{"formula": "Si27C18O45H54 supercell representing low-k OSG (SiCOH) with 2 terminal methyls per 3 Si", "case": "reaction Si-O + CH3OH → Si-OCH3 + H-O of one molecule with one Si-O bond, one bond chosen as representative, 1.62 Å long, coordination 3 O + 1 C at the attacked Si and 2 Si at the leaving O, angle at that O 150°", "xc": "rev-vdW-DF2 on r2SCAN+rVV10 geometries", "remark": "not checked against measurements; the glass is a bond-switching model", "pre-reactive complex energy relative to the separated reactants (free molecule and empty glass) [eV]": -0.35}
{"formula": "Si36N22C28H54 model of a-SiCN:H at 39 at% H", "case": "reaction Si-C + CH3OH → Si-OCH3 + H-C of one molecule with one Si-C bond, site selected as typical, Si–C distance 1.87 Å, first shell of 1 N and 3 C for the attacked Si, 2 H and 2 Si for the leaving C, Si–C–neighbor angles 105°, 113°, 117°", "xc": "r2SCAN on r2SCAN+rVV10 geometries", "remark": "not checked against measurements; the glass is a bond-switching model", "pre-reactive complex energy relative to the separated reactants (free molecule and empty glass) [eV]": -0.23}